DFT results

We ran HSE06 on r²SCAN geometries on an O atom (bonded to 2 Ga and 1 Zn at 1.84 to 1.97 Å) in amorphous InGaZnO4 (cooled at 3 K/ps) (defect-free, quenched sample 5) (remark: such values missed their lab check; a learned potential made the glass) and found that its C_Q(¹⁷O) is -5.13 MHz.

We ran harmonic transition-state theory on optB88-vdW//rev-vdW-DF2 on the reaction cyclo[C(CH2CH3)(SiCl2)CHCHCHCH]* → cyclo[C(CH2CH3)(SiCl)CHCHCHCH]* + Cl* on Ru/Si-terminated CsCl-type RuSi(110) (remark: the same calculation in rev-vdW-DF2 missed its lab check on barriers) and found that its log10 of the rate constant of the forward reaction in s⁻¹ at 200 °C is 6.0, its log10 of the rate constant of the forward reaction in s⁻¹ at 300 °C is 7.2, its log10 of the rate constant of the forward reaction in s⁻¹ at 400 °C is 8.0 and its log10 of the site-normalized backward rate constant in s⁻¹ at unit coverages, 300 °C is 9.7.